First-principles data

ordered In$_{0.5}$Al$_{0.5}$As (R3m, #160), $\mathrm{Si_{Al}}$ defect, in the growth that favours it most by r²SCAN+rVV10 with HSE06 band edges -> formation energy with Fermi level at valence band top (charge +1) -0.13 eV, formation energy with Fermi level at valence band top (charge 0) 1.25 eV, formation energy with Fermi level at valence band top (charge -1) 2.96 eV
BaBi2B4O10 (P21/c), Sn on Bi's site, site 4e at 0.27 0.65 0.63 by HSE06 hybrid DFT -> transition level above valence band (+1/0) 2.11 eV, transition level below conduction band (+1/0) 2.59 eV, transition level above valence band (0/-1) 2.30 eV, transition level below conduction band (0/-1) 2.40 eV
Sr3SbBO3 (P63/mmc), Te on Sb's site by r²SCAN with HSE06 band edges -> emission width at 300 K (hole capture at charge 0) 0.37 eV
BaC4O4 (I4/mcm), (310) surface, ending in O (out of CO2) over half a plane of Ba, CO (out of CO2) and C, from the bulk band edges by r2SCAN meta-GGA -> ionization potential 5.2 eV
MgSnN2 (Pna21), C on N's site, site 4a at 0.08 0.62 0.38 by r²SCAN with HSE06 band edges -> unpaired electrons (charge +3) 0.00, unpaired electrons (charge +1) 2, unpaired electrons (charge 0) 1, unpaired electrons (charge -1) 0.00
ordered In$_{0.5}$Al$_{0.5}$N (I$\bar{4}$2d, #122), $\mathrm{Mg_{Al}}$ defect, in equilibrium with the phases into which the crystal would decompose by r²SCAN with HSE06 band edges -> formation energy with Fermi level at valence band top (charge +2) 1.92 eV, formation energy with Fermi level at valence band top (charge 0) 1.99 eV, formation energy with Fermi level at valence band top (charge -1) 2.66 eV
ordered Mg$_{0.25}$Hg$_{0.25}$Zn$_{0.5}$Se (I$\bar{4}$2m, #121), $\mathrm{V_{Hg}}$ defect by r²SCAN+rVV10 with HSE06 band edges (remark: further charges may be stable) -> transition level above valence band (-1/-2) 1.04 eV, transition level below conduction band (-1/-2) 0.94 eV
CdTe (cadmium(II) telluride), interstitial silver ($\mathrm{Ag_{i}}$) diffusion, q=+1 by r2SCAN meta-GGA -> migration barrier (in all three dimensions) 0.14 eV
ordered Sn$_{0.125}$Ge$_{0.875}$Te (R3m, #160), $\mathrm{V_{Ge}}$ defect, site 3a at 0 0 0.5 by HSE06 hybrid DFT -> transition level above valence band (0/-1) 0.00 eV, transition level below conduction band (0/-1) 0.56 eV, transition level above valence band (-1/-2) 0.00 eV, transition level below conduction band (-1/-2) 0.56 eV
CaSc$_{2}$O$_{4}$ (calcium scandium oxide) (Cmcm, #63), $\mathrm{Sc_{i}}$ defect by DD-RSH-CAM -> transition level above valence band (+3/+2) 5.42 eV, transition level below conduction band (+3/+2) 0.49 eV
CsCl-type iron rhodium, Si as a dilute alloying solute by r2SCAN meta-GGA (remark: it replaces Fe; with a chemical potential of -0.46 eV for the replaced atom) -> heat of solution from its element -1.83 eV
B8 magnesium telluride, $\mathrm{Li_{Mg}}$ defect, in the growth that favours it most by r²SCAN+rVV10 with HSE06 band edges -> formation energy with Fermi level at valence band top (charge 0) 0.78 eV, formation energy with Fermi level at valence band top (charge -1) 0.80 eV
ZrSi$_{2}$O$_{6}$ (C2/c, #15), $\mathrm{O_{i}}$ defect, in the growth that favours it most by r²SCAN with HSE06 band edges -> formation energy with Fermi level at valence band top (charge +1) 1.30 eV, formation energy with Fermi level at valence band top (charge 0) 2.86 eV, formation energy with Fermi level at valence band top (charge -1) 6.11 eV, formation energy with Fermi level at valence band top (charge -2) 9.86 eV
Ag$_{2}$Ta$_{4}$O$_{11}$ (R$\bar{3}$c, #167), $\mathrm{Ni_{Ta}}$ defect, site 6b at 0 0 0 by r²SCAN with HSE06 band edges -> emission width at 300 K (electron capture at charge -2) 0.67 eV
rutile tin(IV) oxide (P4$_{2}$/mnm, #136), $\mathrm{Al_{Sn}}$-$\mathrm{N_{O}}$ by r2SCAN meta-GGA (remark: N_O(+4) may not be converged; the host may rearrange around N_O(+4)) -> binding energy (positive if they attract) (Al_Sn(0) + N_O(+4) → Al_Sn–N_O(+4)) 3.99 eV
LaZnSbO (P4/nmm, #129), $\mathrm{N_{O}}$ defect by HSE06 hybrid DFT -> transition level above valence band (0/-1) 0.01 eV, transition level below conduction band (0/-1) 0.57 eV
cotunnite-type barium difluoride, $\mathrm{S_{F}}$ defect, site 4c at 0.47 0.25 0.83 by HSE06 hybrid DFT (remark: further charges may be stable) -> transition level above valence band (+3/+2) 2.51 eV, transition level below conduction band (+3/+2) 6.61 eV, transition level above valence band (+2/+1) 2.52 eV, transition level below conduction band (+2/+1) 6.60 eV, transition level above valence band (+1/0) 3.28 eV, transition level below conduction band (+1/0) 5.84 eV
monoclinic yttrium oxide hydroxide, neutral $\mathrm{V_{O}}$ defect, site 2e at 0.75 0.25 0.94, O-rich by r2SCAN meta-GGA -> formation energy 4.1 eV
Ag$_{2}$BiO$_{3}$ (Pnn2, #34), $\mathrm{F_{O}}$ defect, site 4c at 0.11 0.71 0.51 by r²SCAN with HSE06 band edges (remark: further charges may be stable) -> transition level above valence band (+1/-1) 0.75 eV, transition level below conduction band (+1/-1) 0.83 eV
CaY2S4 (Pnma), Ca vacancy, in the growth that favours it most by r²SCAN with HSE06 band edges (remark: further charges may be stable) -> formation energy with Fermi level in mid gap 1.18 eV
CaCu5-type YCo$_{5}$(10$\bar{1}$1) surface, terminated by a half layer of Co over Co and YCo$_{2}$ by r2SCAN meta-GGA -> moment within spheres of topmost atoms (Co) 2.04 μB
perovskite potassium trifluoromagnesate (Pm$\bar{3}$m, #221), $\mathrm{Sc_{Mg}}$ defect, in the growth that favours it most by r²SCAN with HSE06 band edges -> formation energy with Fermi level at valence band top (charge +1) -6.66 eV, formation energy with Fermi level at valence band top (charge 0) 1.37 eV, formation energy with Fermi level at valence band top (charge -1) 11.69 eV
Cu$_{2}$NiMn$_{3}$O$_{8}$(01$\bar{1}$2) surface (R$\bar{3}$m, #166), terminated by a half layer of Cu over 2 O, from the bulk band edges by HSE06 hybrid DFT -> electron affinity 4.4 eV
SrLa$_{2}$O$_{4}$ (Fd$\bar{3}$m, #227), $\mathrm{Sr_{La}}$ defect by r²SCAN with HSE06 band edges (remark: further charges may be stable) -> transition level above valence band (0/-1) 0.88 eV, transition level below conduction band (0/-1) 4.26 eV
CuGaGeTe$_{4}$(1 0 0) surface (I$\bar{4}$, #82), terminated by 2 Te over CuGaGe, from the bulk band edges by r²SCAN+rVV10 -> ionization potential 4.6 eV
Li2ZrF6 (P-31m), (10-11) surface, ending in F over F by r2SCAN meta-GGA -> surface energy 0.5 J/m²
KErO2 (R-3m), cobalt on the erbium site by r²SCAN with HSE06 band edges (remark: further charges may be stable; 4f levels left out) -> transition level above valence band (0/-1) 2.30 eV, transition level below conduction band (0/-1) 3.34 eV, transition level above valence band (-1/-2) 4.53 eV, transition level below conduction band (-1/-2) 1.11 eV
ordered BeSiAs$_{1.5}$P$_{0.5}$ (C2, #5), $\mathrm{V_{P}}$ defect by HSE06 hybrid DFT -> transition level above valence band (+1/0) 0.93 eV, transition level below conduction band (+1/0) 0.67 eV, transition level above valence band (0/-1) 1.43 eV, transition level below conduction band (0/-1) 0.17 eV
MgGeSb$_{2}$ (I$\bar{4}$2d, #122), $\mathrm{H_{i}}$ defect, in the growth that favours it most by r²SCAN+rVV10 with HSE06 band edges -> formation energy with Fermi level in mid gap 1.66 eV
Se2S (C2), N on S's site by r²SCAN+rVV10 with HSE06 band edges -> unpaired electrons (charge +1) 0.00, unpaired electrons (charge 0) 1, unpaired electrons (charge -1) 0.00
LaCoB (P4/nmm, #129) by r²SCAN+rVV10 -> layer thickness between outermost nuclei 4.78 Å, layer strain when freed -0.5 %, layer spacing in the crystal 8.34 Å, shortest contact between layers 4.34 Å
monoclinic GaAlO$_{3}$(2 0 $\bar{1}$) surface, terminated by a half layer of Al over 2 O, from the bulk band edges by HSE06 hybrid DFT -> electron affinity 3.4 eV